- Ag₃AuSn₂S₄Te₂ (space group P1): DFT-HSE06 calculated band-gap energy 1.55 eV